{"compound": "gas-phase dissociative electron attachment e⁻ + AlH(NEtMe) → AlH⁻ + NEtMe", "method": "B2GP-PLYP-D3(BJ)//ωB97X-D3(BJ)", "remark": "not checked against measurements", "thermochemical threshold energy at 0 K [eV]": 2.39}
{"compound": "gas-phase dissociative ionization e⁻ + n-C3F7 → CF3CF2CF⁺ (rearranged) + F + 2 e⁻", "system": "parent molecule: heptafluoropropyl radical", "method": "B2GP-PLYP-D3(BJ)//ωB97X-D3(BJ)", "remark": "not checked against measurements", "thermochemical threshold energy at 0 K [eV]": 13.87}
{"compound": "gas-phase dissociative ionization e⁻ + RuCpCl → RuCl + Cp⁺ + 2 e⁻", "method": "CCSD(T)//ωB97X-D3(BJ)", "remark": "not checked against measurements; a large triples correction", "thermochemical threshold energy at 0 K [eV]": 13.24}
{"compound": "gas-phase ion-pair formation e⁻ + Al(allyl)3 → Al(allyl)2⁺ + allyl⁻ + e⁻", "method": "B2GP-PLYP-D3(BJ)//ωB97X-D3(BJ)", "remark": "not checked against measurements", "thermochemical threshold energy at 0 K [eV]": 8.10}
{"compound": "gas-phase ion-pair formation e⁻ + Mo(NtBu)Br2 → Mo(NtBu)Br⁺ + Br⁻ + e⁻", "method": "PBE0-D3(BJ)//ωB97X-D3(BJ)", "remark": "not checked against measurements", "thermochemical threshold energy at 0 K [eV]": 7.60}
{"compound": "Br⁻ + HfBr3⁺ ion-pair channel of gas-phase HfBr4 under electron impact", "method": "CCSD(T)//ωB97X-D3(BJ)", "remark": "not checked against measurements", "thermochemical threshold energy at 0 K [eV]": 8.84}
{"compound": "dissociative ionization of gas-phase NbF5(AsH3) by electron impact to give NbF4(AsH3)⁺ + F + 2e⁻", "method": "PBE0-D3(BJ)//ωB97X-D3(BJ)", "remark": "not checked against measurements", "thermochemical threshold energy at 0 K [eV]": 12.51}
{"compound": "gas-phase dissociative ionization e⁻ + Mo(NtBu)Cl2 → MoCl2 + NtBu⁺ (rearranged) + 2 e⁻", "method": "B2GP-PLYP-D3(BJ)//ωB97X-D3(BJ)", "remark": "not checked against measurements", "thermochemical threshold energy at 0 K [eV]": 11.30}
{"compound": "the gas-phase dissociative electron attachment e⁻ + CH2(SiH3)2 → SiH3CHSiH3⁻ + H", "system": "parent molecule: 1,3-disilapropane", "method": "r2SCAN-D4//ωB97X-D3(BJ)", "remark": "not checked against measurements", "thermochemical threshold energy at 0 K [eV]": 2.29}
{"compound": "loss of Br⁻ from TeO2Br2 on gas-phase electron attachment to leave neutral TeO2Br", "method": "CCSD(T)//ωB97X-D3(BJ)", "remark": "not checked against measurements", "thermochemical threshold energy at 0 K [eV]": -1.49}
{"compound": "the gas-phase dissociative electron attachment e⁻ + TeHF → TeH⁻ + F", "method": "ωB97M-V//ωB97X-D3(BJ)", "remark": "not checked against measurements", "thermochemical threshold energy at 0 K [eV]": 1.38}
{"compound": "gas-phase dissociative electron attachment e⁻ + B(OEt) → B + OEt⁻", "method": "CCSD(T)//ωB97X-D3(BJ)", "remark": "not checked against measurements", "thermochemical threshold energy at 0 K [eV]": 4.54}